DFT results

- amorphous InGaZnO4 (cooled at 270 K/ps), O atom (bonded to 1 In and 2 Ga; 3.98 Å from the defect) at an O vacancy holding two H (charge +2; as one H on metal and a hydroxyl; the missing O was bonded to 2 In and 2 Ga; nearest metals Ga at 1.8 Å, In at 2.0 Å, Ga at 2.4 Å, In at 2.6 Å and In at 3.7 Å): HSE06 on r²SCAN geometries (remark: such values missed their lab check; a learned potential made the glass) ¹⁷O C_Q 5.83 MHz
- amorphous In-Ga oxide (In:Ga = 3:1), O atom (bonded to 2 In and 2 Ga at 1.92 to 2.61 Å), defect-free, quenched sample 4: LAK on r²SCAN geometries (remark: such values missed their lab check; a learned potential made the glass) ¹⁷O C_Q -2.04 MHz